compound  case  method  remark  NQCC C_Q for ¹⁷O [MHz]
low-density a-InGaZnO₄ (ρ = 5.53 g/cm³)  O atom (bonded to 2 In and 1 Zn; 3.57 Å from the defect) at an O vacancy holding two H (charge +2; as one H on metal and a hydroxyl; the missing O was bonded to 1 In and 2 Ga; nearest metals Ga at 1.7 Å, In at 2.2 Å, Ga at 2.5 Å, Zn at 3.0 Å and Ga at 3.5 Å)  HSE06 on r2SCAN geometries  such values missed their lab check; a learned potential made the glass  6.04